Al7CCl12 [#148], on the lattice of Ga7CCl12 / GGA-PBE / mean distance to the nearest neighbour: 2.338 Å / mean distance from the Al site to its 6 nearest neighbours: 2.507 Å
ordered Si0.5Ge0.5O2 [#65], -2.25% biaxial strain in the (001) plane, other dimensions held / GGA-PBEsol / mean distance to the nearest neighbour: 1.780 Å / shortest distance from O to its first shell of neighbours: 1.751 Å / longest distance from O to its first shell of neighbours: 1.871 Å
cubic SnBaO3, +3% biaxial strain in the (111) plane, other dimensions held / r²SCAN / mean distance to the nearest neighbour: 2.278 Å / shortest distance from Sn to its first shell of neighbours: 2.109 Å / longest distance from Sn to its first shell of neighbours: 2.109 Å
Ce2TeI2, two-dimensional structure, on the lattice of La2TeI2 / DFT-LDA / mean distance to the nearest neighbour: 3.111 Å / height between the outermost atoms: 7.231 Å / mean distance from the Ce site to its 6 nearest neighbours: 3.124 Å
TiGeO4 [P-4m2], on the lattice of HfGeO4 / GGA-PBE / mean distance to the nearest neighbour: 1.912 Å / mean distance from the Ti site to its 4 nearest neighbours: 1.907 Å
Al3As2Sb [#156] / GGA-PBEsol (remark: doubtful) / mean distance to the nearest neighbour: 2.493 Å / lattice constant c: 10.14 Å
PbHfSr2O6 [#225], on the lattice of Sr2HfFeO6 / DFT-LDA / mean distance to the nearest neighbour: 2.077 Å / mean distance from the Pb site to its 6 nearest neighbours: 1.960 Å
HfZrS3Se [P3m1], +3.6% biaxial strain in the (0001) plane, other dimensions held / PBE+D3(BJ) / mean distance to the nearest neighbour: 2.597 Å / shortest distance from Se to its first shell of neighbours: 2.712 Å / longest distance from Se to its first shell of neighbours: 2.712 Å
Ga2ZnGeO6 [#187], on the lattice of ZnIn2GeO6 / r²SCAN / mean distance to the nearest neighbour: 1.948 Å / mean distance from the Ga site to its 6 nearest neighbours: 2.186 Å
TlSbO3 [R-3], on the lattice of BiSbO3 / r²SCAN / mean distance to the nearest neighbour: 2.107 Å / mean distance from the Tl site to its 6 nearest neighbours: 2.388 Å
TbAs [Fm-3m], +1% uniaxial strain along [110], other dimensions held / GGA-PBEsol / mean distance to the nearest neighbour: 2.880 Å / shortest distance from As to its first shell of neighbours: 2.880 Å / longest distance from As to its first shell of neighbours: 2.894 Å
B2 CoAl [Pm-3m], on the lattice of CoFe / GGA-PBE / mean distance to the nearest neighbour: 2.461 Å / mean distance from the Al site to its 8 nearest neighbours: 2.461 Å
4H-ZnS, +1.6% biaxial strain in the (0001) plane, other dimensions held / GGA-PBE / mean distance to the nearest neighbour: 2.378 Å / shortest distance from S to its first shell of neighbours: 2.376 Å / longest distance from S to its first shell of neighbours: 2.389 Å
Ta2Nb5C7 [C2/m], on the lattice of Ta2Nb5N7 / GGA-PBEsol / mean distance to the nearest neighbour: 2.175 Å / mean distance from the C site to its 6 nearest neighbours: 2.191 Å
Hg8SSe4Te3 [#156], on the lattice of Cd8SSe4Te3 / GGA-PBE / mean distance to the nearest neighbour: 2.710 Å / mean distance from the Hg site to its 4 nearest neighbours: 2.743 Å
PtHfGe2 [#31], +2% biaxial strain in the (001) plane, other dimensions held / r²SCAN / mean distance to the nearest neighbour: 2.640 Å / shortest distance from Ge to its first shell of neighbours: 2.600 Å / longest distance from Ge to its first shell of neighbours: 2.897 Å